{"formula": "1,3-dimethylimidazol-2-ylidene adsorbed on Si(100)-(2×1), with one H on each dimer atom", "case": "molecular adsorption, coverage 0.85 nm⁻²", "xc": "r2SCAN+rVV10", "surface deformation energy [eV]": 0.05, "adsorbate deformation energy [eV]": 0.01, "interaction energy of the deformed adsorbate and surface [eV]": -0.48, "nonlocal vdW term of the adsorption energy [eV]": -0.28}
{"formula": "SiH2(NHtBu)2 adsorbed on hydroxylated monoclinic HfO2(-111), with 2.3 terminal OH, 2.3 bridging OH and 2.3 H2O per nm²", "case": "coverage 0.76 per nm², intact", "xc": "r2SCAN+rVV10", "surface deformation energy [eV]": 0.20, "adsorbate deformation energy [eV]": 0.18, "interaction energy of the deformed adsorbate and surface [eV]": -1.60, "nonlocal vdW term of the adsorption energy [eV]": -0.64}
{"formula": "GeCl2/α-cristobalite SiO2(101), single-silanol density 4.9 nm⁻²", "case": "molecular adsorption, coverage 0.61 nm⁻²", "xc": "r2SCAN+rVV10", "surface deformation energy [eV]": 0.24, "adsorbate deformation energy [eV]": 0.07, "interaction energy of the deformed adsorbate and surface [eV]": -1.25, "nonlocal vdW term of the adsorption energy [eV]": -0.21, "adsorption-induced change in zero-point energy [eV]": 0.02, "highest harmonic wavenumber of the adsorbate [1/cm]": 351}
{"formula": "SiH2Cl2 adsorbed on an amorphous Al2O3 surface carrying 7.2 F per nm²", "case": "molecular adsorption, coverage 0.90 nm⁻²", "xc": "r2SCAN+rVV10", "remark": "one small patch, and a learned potential made the glass; the surface is metastable, as it has a lower form", "surface deformation energy [eV]": 0.20, "adsorbate deformation energy [eV]": 0.12, "interaction energy of the deformed adsorbate and surface [eV]": -1.05, "nonlocal vdW term of the adsorption energy [eV]": -0.23, "adsorption-induced change in zero-point energy [eV]": 0.03, "highest harmonic wavenumber of the adsorbate [1/cm]": 2357}